1. NbCo6Ge6 (space group P6/mmm): MACE-MPA-0 (machine-learned potential) (remark: without LO-TO splitting) highest optical phonon frequency at Γ 322 1/cm
2. strontium magnesium tetrafluoride (space group #36): PBE0@PBE calculated band-gap energy 9.65 eV